4H-silicon carbide, P–N defect pair (PC–NC), ground-state structure at each charge state q by HSE06 (remark: the pair may not be bound; not checked against measurements) -> relaxation volume of the defect with charge +2, electron chemical potential at the VBM 8.9 Å3, relaxation volume for q = +2, E<sub>F</sub> at the CBM 9.6 Å3, slope of defect formation energy vs. (001) biaxial tensile strain, charge state +2, Fermi level at VBM -309 meV/%, slope of defect formation energy vs. tensile strain, uniaxial stress along [100], charge +2, Fermi level at the valence band edge -122 meV/%
bare (110)-oriented Mo, band of the antisymmetric N-H stretch of NH2 bonded to two Mo (2 modes per cell) at the reacting site after the step N2H4 → NH2* + NH2* (N2H4 dissociates at its N-N bond), A<sub>cell</sub> = 1.1 nm² by r2SCAN+rVV10 (remark: such values missed their lab check in r2SCAN+rVV10; the product may have lower forms) -> harmonic vibrational frequency (intensity-weighted average) 3490 cm-1, Morse estimate of the anharmonic vibrational wave number 3321 cm-1, harmonic frequency of the deuterated isotopologue (D replacing H) 2571 cm-1
gallium nitride, P–B defect pair (PN–BGa), charge +1, spin 1/2, about Cs symmetry, nucleus: P with 1 B at 2.15 Å and 3 Ga at 2.25 to 2.26 Å, part of the defect and with the most spin by HSE06 (remark: this charge is never the stable one; the isotropic part lacks core polarization) -> isotropic component of the phosphorus-31 hyperfine tensor 189 MHz, ³¹P anisotropic hyperfine coupling constant b (A∥ = a + 2b) 157 MHz
Re [P63/mmc] by PBEsol on rescaled r2SCAN geometries (remark: not checked against measurements) -> bulk Sharvin conductance per unit area in the [11-20] direction at 300 K 1.16 ×10¹⁵ S/m²
the product complex of the gas-phase ligand exchange Cu(iPr-amd) + TiCl4 → CuCl + Ti(iPr-amd)Cl3, singlet; iPr-amd: N,N'-diisopropylacetamidinate by PW6B95-D3(BJ)//ωB97X-D3(BJ) (remark: not checked against measurements) -> enthalpy at 298 K with respect to the infinitely separated reactants -240.8 kJ mol⁻¹
aluminum nitride, N vacancy, charge state +3 by r2SCAN + T-matrix (remark: not checked against measurements; the defect's scattering is probably a little low; a charged defect's resonance can depend on the cell's size; a lower structure may have been missed; this charge state may not be the stable one) -> lowest resonant phonon-scattering frequency, sharp or broad, from the scattering phase shifts 6.3 THz
indium gallium oxide (amorphous, 1 In per 5 Ga), Ga atom (bonded to 4 O; 2.61 Å from the defect) at an O vacancy (charge 0; the missing O was bonded to 1 In and 2 Ga; nearest metals Ga at 1.4 Å, In at 1.7 Å, Ga at 2.6 Å, Ga at 3.5 Å and Ga at 3.5 Å) by HSE06 on r2SCAN geometries (remark: such values missed their lab check; a learned potential made the glass; includes a lasting rearrangement of the glass) -> NQCC C_Q for Ga-71 -17.7 MHz
bulk BP (F-43m) in which 1.56% of the boron sites are occupied by beryllium (impurity density 6.7×10²⁰ cm⁻³), regularly spaced neutral dopants, constrained to the pristine r2SCAN cell, no SO coupling by r2SCAN (remark: not checked against measurements) -> energy difference between the valence band edge and the Fermi level (E<sub>v</sub> − E<sub>F</sub>) 0.221 eV, height of the conduction-band minimum (CBM) above the Fermi energy 1.570 eV
bare Ge(100) p(2×2) surface with tilted dimers, Cl atom (bonded to Al, and to Ge of the surface) of intact adsorbed AlCl3, surface concentration Γ = 0.78 nm⁻² by r2SCAN on r2SCAN+rVV10 geometries -> ground-state Bader charge of Cl -0.71 e, Bader charge on core-ionised Cl, counting the hole's positive charge -0.04 e, core-hole-induced increase in the adsorbate's Bader electron count (overestimates CT) 0.31
α-cristobalite SiO2(101) with 4.9 single silanols per nm², reaction O-Ta(NMe2)4* → O-TaH(NMe2)3* + MeN=CH2 (β-hydride elimination; following O-H* + Ta(NMe2)5 → O-Ta(NMe2)4* + HNMe2; the grafted Ta is bonded to one O of the surface), 1.63 nm² cell by transition-state theory on HSE06-D3(BJ)//r2SCAN+rVV10 (remark: not checked against measurements; a lower path may exist; the products lie above the transition state; the saddle may be that of another motion) -> log10 of the barrier-crossing rate constant (k in s⁻¹) at 100 °C -11.1, log10 of the barrier-crossing rate constant (k in s⁻¹) at 200 °C -6.0, log10 of the barrier-crossing rate constant (k in s⁻¹) at 300 °C -2.6, log10 of the barrier-crossing rate constant (k in s⁻¹) at 400 °C -0.2
polar Pca2₁ phase of HfO<sub>2</sub> with 6.25 cat.% Y and compensating vacancies on 1.56% of O sites, Hf<sub>30</sub>Y<sub>2</sub>O<sub>63</sub> SQS supercell, one configuration, matched to the polar phase's (111) plane at -2% biaxial strain, own lowest-energy orientation by LDA (remark: not checked against measurements) -> energy above the polar Pca2_1 film -0.7 meV per formula unit
formation of AlH(CH<sub>3</sub>)* and CH<sub>3</sub>* from AlH(CH<sub>3</sub>)<sub>2</sub>* on the Al/Rh-terminated (110) facet of RhAl already carrying 15.8 Rh adatoms per nm², lateral cell area: 1.01 nm² by RPBE//rev-vdW-DF2 (remark: this method puts whole depositions too far uphill; a bond is so stretched that an adsorbate may be little more than its pieces; a pose with a barely broken bond is lower; an adsorbed state may be short-lived; it may split as it lands) -> surface reaction energy ΔE, each adsorbate in its own cell -0.25 eV
zinc-blende GaAs [F-43m], Be on Ga's site next to a vacancy of As, charge -1, spin 1/2, about Cs symmetry, nucleus: Ga with 3 As at 2.51 to 2.64 Å and 1 Ga at 2.85 Å, 3.55 Å from the atom with the most spin, mean of 2 alike by r2SCAN on HSE06 geometries (remark: this charge is never the stable one; the isotropic part lacks core polarization; in a test radical the isotropic part was over 25% off the all-electron value) -> isotropic hyperfine parameter a(⁶⁹Ga) 231 MHz, ⁶⁹Ga anisotropic hyperfine parameter b (A∥ = a + 2b) 9.86 MHz
gaseous GaCl2(iPr-amd), name: dichloro(N,N'-diisopropylacetamidinato)gallium by G0W0@ωB97X-D3(BJ)//ωB97X-D3(BJ) (remark: not checked against measurements) -> IE of occupied level 2, numbered from the top with degenerate levels merged 10.8 eV, IE of occupied level 3, numbered from the top with degenerate levels merged 10.8 eV, IE of occupied level 4, numbered from the top with degenerate levels merged 11.0 eV, IE of occupied level 5, numbered from the top with degenerate levels merged 11.6 eV, IE of occupied level 6, numbered from the top with degenerate levels merged 11.9 eV, IE of occupied level 7, numbered from the top with degenerate levels merged 12.4 eV
rhombohedral barium titanate, Pb dopant on a Ba site (PbBa) by HSE06 -> nearest-neighbour Pb–O distance, charge state +2 2.16 angstrom, displacement of Pb from the lattice site in charge state +2 0.74 angstrom, nearest-neighbour Pb–O distance, charge state 0 2.50 angstrom, displacement of Pb from the lattice site in charge state 0 0.26 angstrom
ordered Mg<sub>0.25</sub>Zn<sub>0.75</sub>Se [P-43m], Si dopant on a Se site (SiSe), chemically ordered alloy by HSE06 (remark: a charge may not be stable; the host's gap may be too narrow) -> (-/2-) defect level above the top of the valence band 2.53 eV, (-/2-) defect level below the bottom of the conduction band 0.11 eV